DFT results

compound & symmetry & method & bulk modulus in the Reuss approximation at 300 K using r²SCAN with van der Waals corrections [GPa] \\
\hline
wurtzite MgTe & P63mc & r²SCAN+rVV10, Reuss's bound at 300 K & 37.8 \\
Pr4Bi3 & I-43d & r²SCAN+rVV10, Reuss's bound at 300 K & 54.4 \\
BaCuDyTe$_{3}$ & Cmcm & r²SCAN+rVV10, Reuss's bound at 300 K & 39.8 \\
BaGe$_{7}$P$_{12}$ & R-3 & r²SCAN+rVV10, Reuss's bound at 300 K & 50.5 \\